[optB88-vdW] CaPd2GeSi (space group P4/nmm), neutral Si vacancy, 40-atom cell, from the pure elements (remark: doubtful: it includes the strain energy of another functional's geometry): ΔEf = 1.71 eV
[PBEsol] TaW2MoAs6 (space group Cm, No. 8), neutral W-on-As antisite defect (W_As) (next to 1 Mo and 3 W), 30-site supercell, all Δμ = 0 relative to the elemental phases: ΔEf = 3.18 eV
[HSE06] Mg2Ga3AlO8 (space group C2/m, No. 12), neutral O vacancy (V_O) (next to 2 Ga and 2 Mg), 28-site supercell, all Δμ = 0 relative to the elemental phases (remark: doubtful: it includes the strain energy of another functional's geometry): ΔEf = 5.30 eV
[r2SCAN] In2GaAl3N6 (space group R3, No. 146), neutral N vacancy (V_N) (site 1 of 4), 48-site supercell, all Δμ = 0 relative to the elemental phases: ΔEf = 4.56 eV
[LDA] Sn2Si4C5Ge (space group P2), neutral Sn interstitial, 48-atom cell, from the pure elements (remark: doubtful: it includes the strain energy of another functional's geometry): ΔEf = 5.15 eV
[MACE-MPA-0 (machine-learned potential)] CoAl2 (space group P4/mmm), neutral Al vacancy, 24-atom cell, Al-rich: ΔEf = 2.20 eV
[r2SCAN] Ga4P2AsSb (space group P-4m2, No. 115), neutral As-on-P antisite defect (As_P), 32-site supercell, all Δμ = 0 relative to the elemental phases: ΔEf = 0.05 eV
[HSE06] MgYAgCu (space group F-43m), neutral Mg vacancy, 32-atom cell, from the pure elements (remark: doubtful: it includes the strain energy of another functional's geometry): ΔEf = 1.83 eV
[HSE06] InSn3Te4 (space group P4/mmm, No. 123), neutral In vacancy (V_In), 32-site supercell, all Δμ = 0 relative to the elemental phases (remark: doubtful: it includes the strain energy of another functional's geometry): ΔEf = 0.24 eV
[SCAN+rVV10] InAl3PSb3 (space group Pmm2, No. 25), neutral Sb vacancy (V_Sb) (site 3 of 3), 32-site supercell, all Δμ = 0 relative to the elemental phases (remark: doubtful: it includes the strain energy of another functional's geometry): ΔEf = 3.71 eV
[N12] Li4SSe (space group P4/mmm, No. 123), neutral S vacancy (V_S), 48-site supercell, all Δμ = 0 relative to the elemental phases: ΔEf = 4.36 eV
[r2SCAN] Hf3TiC2N2 (space group P4/mmm, No. 123), neutral Ti vacancy (V_Ti), 32-site supercell, all Δμ = 0 relative to the elemental phases: ΔEf = 3.52 eV
[PBEsol] Ba2SrAg2 (space group P4/mbm, No. 127), neutral Ba-on-Sr antisite defect (Ba_Sr), 30-site supercell, all Δμ = 0 relative to the elemental phases: ΔEf = 0.07 eV
[PBEsol] NbPt5Pd2 (space group I4/mmm, No. 139), neutral Pt-on-Nb antisite defect (Pt_Nb), 32-site supercell, all Δμ = 0 relative to the elemental phases: ΔEf = 2.70 eV
[LDA] Zr4MoIn3 (space group P4/mmm), neutral In vacancy (12-fold site), 32-atom cell, from the pure elements (remark: doubtful: it includes the strain energy of another functional's geometry): ΔEf = 2.36 eV
[r2SCAN] HfTi2Ni2Si3 (space group Pm, No. 6), neutral Ni-on-Ti antisite defect (Ni_Ti) (9-fold site), 32-site supercell, all Δμ = 0 relative to the elemental phases: ΔEf = 0.89 eV